Crystal; Space group; Functional; Remark; net magnetic moment μ [μ_B/atom]
lithium thioantimonate; Pmn2₁, no. 31; r2SCAN+rVV10; -; 0.0
Rb2Sn2O3; R-3m; r²SCAN; -; 0.0
C54 niobium disilicide; -; r²SCAN; -; 0.0
GeAs₂O₇; R-3c, no. 167; r2SCAN+rVV10; -; 0.0
beryllium selenide; P4₂/mnm, no. 136; r2SCAN+rVV10; -; 0.0
KBaZrTaO₆; P4/nmm, no. 129; r²SCAN; -; 0.0
Ge11Sb; P-4m2; r2SCAN+rVV10; -; 0.0
Mn3PdO8·4H2O; P-1; r2SCAN+rVV10; -; 0.0
GdBi₁₈Sb₅Se₃₆; Pm, no. 6; r2SCAN+rVV10; the magnetic order is undecided; 0.1
CuTaO3; C2/m; HSE; -; 0.0
LiAsTeO₆; P4₂nm, no. 102; r²SCAN; -; 0.0
Na₃Ba₂₄Ca₄₆P₄₇; P31m, no. 157; r²SCAN; -; 0.0
Ag₃SF; P1, no. 1; r2SCAN+rVV10; -; 0.0
BaPd₂P₂; P4/mmm, no. 123; r²SCAN; -; 0.0
Sc₃InO₆; R3, no. 146; r²SCAN; -; 0.0
zinc cyanamide; I-42d, no. 122; r²SCAN; -; 0.0